Computed values

| formula | system | functional | remark | result |
|---|---|---|---|---|
| free pair of neutral aluminum and mercury atoms | lowest electronic state found, spin-unrestricted | scalar-relativistic Hartree-Fock | unlike r2SCAN's | 2M_S at R = 1.3 Å 3; 2M_S at R = 1.4 Å 3; 2M_S at R = 1.5 Å 3 |
| an isolated pair of neutral Cr and La atoms | lowest electronic state found, spin-unrestricted | scalar-relativistic r2SCAN | - | 2M_S at R = 1.4 Å 1; 2M_S at R = 1.5 Å 1; 2M_S at R = 1.6 Å 1; 2M_S at R = 1.8 Å 3 |